compound & space group & case & method & remark & calculated electronic band gap [eV] & measured \\
\hline
tetragonal AlCr$_{4}$Ga & No. 129 & - & DFT-LDA & - & 0.0 & - \\
orthorhombic TlZr$_{5}$ & No. 65 & (010) in-plane biaxial strain of +2.4%, no out-of-plane cell relaxation & OFR2 & - & 0.0 & - \\
monoclinic AgAu$_{3}$Sb & No. 15 & - & DFT (r2SCAN) & - & 0.0 & - \\
CuW3 & Immm & - & MS0 & - & 0.0 & - \\
rhombohedral Mn$_{2}$O$_{6}$TiZn & No. 146 & under biaxial strain of +1.5% in the (0001) plane & DFT (r2SCAN) & - & 1.1 & - \\
monoclinic B$_{2}$F$_{8}$Pd & No. 12 & - & vdW-DF3-opt1 & doubtful: a missing or small moment may come from starting with too little spin, or none & 0.2 & - \\
monoclinic AsF$_{4}$Rb & No. 5 & - & DSH & - & 9.3 & - \\
monoclinic HgMg$_{2}$S$_{4}$Zn & No. 8 & - & hybrid DFT (HSE06) & - & 2.4 & - \\
cubic AlCoMn$_{2}$ & No. 216 & under biaxial strain of +1.5% in the (110) plane & hybrid DFT (HSE06) & - & 0.0 & - \\
orthorhombic Mg$_{2}$Pb$_{3}$S$_{2}$Se$_{3}$ & No. 44 & - & DFT (r2SCAN) & - & 1.0 & - \\
triclinic C$_{34}$H$_{30}$N$_{4}$S$_{2}$ & No. 2 & at 2 gigapascals & revM06 & doubtful: the step to a band edge, which was taken from another method's bands, may not hold here & 1.8 & - \\
trigonal S$_{4}$SeTeTi$_{3}$ & No. 156 & - & HSE06+D3(BJ) & - & 0.0 & - \\
rhombohedral Mo$_{6}$Ni$_{7}$ & No. 166 & - & DFT (PBEsol) & - & 0.0 & - \\
NiAs-type BaO & No. 194 & under biaxial strain of -1.6% in the (11$\bar{2}$0) plane & DFT (r2SCAN) & - & 2.9 & unstrained BaO (phase not stated): band gap = 3.8 eV (123 to 303 K) \\
Pt2PdCo3 & P3m1 & - & PBEsol+DMFT & - & 0.0 & - \\
N-Nb$_{2}$O$_{5}$ & - & under biaxial strain of -2.4% in the (001) plane & hybrid DFT (HSE06) & - & 3.4 & unstrained Nb2O5 (phase not stated): band gap = 3.49 eV \\